{"formula": "low-density amorphous InGaZnO4 (5.53 g/cm³)", "case": "O atom (bonded to 2 In and 1 Zn; to 3 In and 1 Zn without the defect; 2.26 Å from the defect) at an O vacancy (charge 0; the missing O was bonded to 3 In and 1 Ga; nearest metals In at 2.2 Å, Ga at 2.2 Å, In at 2.4 Å, In at 2.8 Å and In at 3.0 Å)", "xc": "r²SCAN", "remark": "not checked against measurements; a learned potential made the glass; with the core hole its sign may differ", "O 1s BE shift (initial state only) vs. mean O BE of the defect-free film [eV]": 0.15, "initial-state chemical shift of the O 1s XPS binding energy from the same atom's defect-free value [eV]": 0.38}
{"formula": "amorphous Ga-Zn-O with Ga:Zn = 1:1", "case": "O atom (bonded to 1 Ga and 2 Zn; 3.39 Å from the defect) at an O vacancy (charge +2; the missing O was bonded to 2 Ga and 1 Zn; nearest metals Zn at 2.7 Å, Ga at 2.7 Å, Ga at 3.1 Å, Zn at 3.7 Å and Ga at 3.8 Å)", "xc": "r²SCAN", "remark": "not checked against measurements; a learned potential made the glass; without the cell's charged background, about 0.2 eV higher per unit of positive charge; with the core hole its sign may differ", "O 1s BE shift (initial state only) vs. mean O BE of the defect-free film [eV]": -0.10, "initial-state chemical shift of the O 1s XPS binding energy from the same atom's defect-free value [eV]": 0.21}
{"formula": "amorphous In2O3", "case": "O atom (bonded to 4 In; 2.83 Å from the defect) at an O vacancy (charge +2; the missing O was bonded to 4 In; nearest metals In at 2.1 Å, In at 2.2 Å, In at 2.9 Å, In at 3.0 Å and In at 3.9 Å)", "xc": "r²SCAN", "remark": "not checked against measurements; a learned potential made the glass; without the cell's charged background, about 0.2 eV higher per unit of positive charge; with the core hole its sign may differ", "O 1s BE shift (initial state only) vs. mean O BE of the defect-free film [eV]": 0.41, "initial-state chemical shift of the O 1s XPS binding energy from the same atom's defect-free value [eV]": 0.22}
{"formula": "amorphous 5:1:6 indium-gallium-zinc oxide", "case": "O atom (bonded to 1 In and 3 Zn; 3.94 Å from the defect) at interstitial H (charge +1; as a hydroxyl; nearest metals Zn at 2.5 Å, In at 2.6 Å, In at 2.7 Å, In at 3.1 Å and Ga at 3.2 Å)", "xc": "r²SCAN", "remark": "not checked against measurements; a learned potential made the glass; without the cell's charged background, about 0.2 eV higher per unit of positive charge; with the core hole its sign may differ", "O 1s BE shift (initial state only) vs. mean O BE of the defect-free film [eV]": -0.08, "initial-state chemical shift of the O 1s XPS binding energy from the same atom's defect-free value [eV]": 0.10}
{"formula": "amorphous In-Zn-O with In:Zn = 1:1", "case": "O atom (bonded to 1 In and 3 Zn; 3.68 Å from the defect) at interstitial H (charge +1; as a hydroxyl; nearest metals In at 2.3 Å, Zn at 2.5 Å, In at 2.6 Å, In at 2.6 Å and In at 2.9 Å)", "xc": "r²SCAN", "remark": "not checked against measurements; a learned potential made the glass; without the cell's charged background, about 0.2 eV higher per unit of positive charge; with the core hole its sign may differ", "O 1s BE shift (initial state only) vs. mean O BE of the defect-free film [eV]": 0.23, "initial-state chemical shift of the O 1s XPS binding energy from the same atom's defect-free value [eV]": 0.47}
{"formula": "amorphous 3:1:1 indium-gallium-zinc oxide", "case": "O atom (of a hydroxyl; neighbours Zn at 2.11 Å (which has 4 O), In at 2.26 Å (6 O), In at 2.28 Å (5 O); H at 0.977 Å; 0.98 Å from the defect) at interstitial H (charge +1; as a hydroxyl; nearest metals In at 2.6 Å, In at 2.7 Å, Zn at 2.9 Å, In at 2.9 Å and In at 3.1 Å)", "xc": "r²SCAN", "remark": "not checked against measurements; a learned potential made the glass; without the cell's charged background, about 0.2 eV higher per unit of positive charge; with the core hole its sign may differ", "O 1s BE shift (initial state only) vs. mean O BE of the defect-free film [eV]": 1.14, "initial-state chemical shift of the O 1s XPS binding energy from the same atom's defect-free value [eV]": 1.44}
{"formula": "amorphous In-Ga-Zn oxide (In:Ga:Zn = 3:1:2)", "case": "O atom (bonded to 1 In, 1 Ga and 1 Zn; 3.12 Å from the defect) at interstitial H (charge +1; as a hydroxyl; nearest metals Zn at 2.5 Å, In at 2.5 Å, Zn at 2.7 Å, In at 2.8 Å and Ga at 3.5 Å)", "xc": "r²SCAN", "remark": "not checked against measurements; a learned potential made the glass; includes a lasting rearrangement of the glass; without the cell's charged background, about 0.2 eV higher per unit of positive charge; with the core hole its sign may differ", "O 1s BE shift (initial state only) vs. mean O BE of the defect-free film [eV]": -0.49, "initial-state chemical shift of the O 1s XPS binding energy from the same atom's defect-free value [eV]": -0.09}
{"formula": "amorphous In-Ga-O with In:Ga = 3:1", "case": "O atom (bonded to 3 In and 1 Ga; 3.43 Å from the defect) at interstitial H (charge -1; as H on metal; nearest metals Ga at 1.7 Å, In at 1.7 Å, Ga at 2.6 Å, In at 2.9 Å and In at 3.4 Å)", "xc": "r²SCAN", "remark": "not checked against measurements; a learned potential made the glass; usually not the lowest form at this charge; includes a lasting rearrangement of the glass; without the cell's charged background, about 0.2 eV higher per unit of positive charge; with the core hole its sign may differ", "O 1s BE shift (initial state only) vs. mean O BE of the defect-free film [eV]": 0.26, "initial-state chemical shift of the O 1s XPS binding energy from the same atom's defect-free value [eV]": -0.01}
{"formula": "amorphous 10:1:1 indium-gallium-zinc oxide", "case": "O atom (bonded to 3 In; 3.81 Å from the defect) at interstitial H (charge +1; as a hydroxyl; nearest metals In at 2.6 Å, In at 2.7 Å, In at 2.8 Å, Ga at 3.0 Å and In at 3.2 Å)", "xc": "r²SCAN", "remark": "not checked against measurements; a learned potential made the glass; without the cell's charged background, about 0.2 eV higher per unit of positive charge; with the core hole its sign may differ", "O 1s BE shift (initial state only) vs. mean O BE of the defect-free film [eV]": -0.17, "initial-state chemical shift of the O 1s XPS binding energy from the same atom's defect-free value [eV]": 0.09}
{"formula": "amorphous In-Ga-Zn oxide (In:Ga:Zn = 1:1:4)", "case": "O atom (bonded to 1 Ga and 2 Zn; 2.88 Å from the defect) at an O vacancy holding two H (charge 0; as two H on metals; the missing O was bonded to 4 Zn; nearest metals Zn at 1.9 Å, Zn at 2.0 Å, Zn at 2.1 Å, Zn at 2.1 Å and Zn at 3.7 Å)", "xc": "r²SCAN", "remark": "not checked against measurements; a learned potential made the glass; includes a lasting rearrangement of the glass; with the core hole its sign may differ", "O 1s BE shift (initial state only) vs. mean O BE of the defect-free film [eV]": -0.10, "initial-state chemical shift of the O 1s XPS binding energy from the same atom's defect-free value [eV]": 0.05}
{"formula": "amorphous In-Zn-O with In:Zn = 1:3", "case": "O atom (bonded to 1 In and 3 Zn; 3.27 Å from the defect) at interstitial H (charge +1; as a hydroxyl; nearest metals Zn at 2.5 Å, Zn at 2.5 Å, Zn at 2.5 Å, Zn at 2.6 Å and Zn at 2.7 Å)", "xc": "r²SCAN", "remark": "not checked against measurements; a learned potential made the glass; without the cell's charged background, about 0.2 eV higher per unit of positive charge; with the core hole its sign may differ", "O 1s BE shift (initial state only) vs. mean O BE of the defect-free film [eV]": -0.32, "initial-state chemical shift of the O 1s XPS binding energy from the same atom's defect-free value [eV]": 0.07}
{"formula": "amorphous In-Ga-Zn oxide (In:Ga:Zn = 1:1:2)", "case": "O atom (bonded to 2 Ga and 1 Zn; to 2 Ga and 2 Zn without the defect; 3.68 Å from the defect) at an O vacancy holding one H (charge +1; as H on metal; the missing O was bonded to 1 In and 2 Zn; nearest metals Zn at 1.8 Å, In at 2.0 Å, Zn at 2.8 Å, Zn at 2.9 Å and Zn at 3.0 Å)", "xc": "r²SCAN", "remark": "not checked against measurements; a learned potential made the glass; without the cell's charged background, about 0.2 eV higher per unit of positive charge; with the core hole its sign may differ", "O 1s BE shift (initial state only) vs. mean O BE of the defect-free film [eV]": 0.13, "initial-state chemical shift of the O 1s XPS binding energy from the same atom's defect-free value [eV]": -0.19}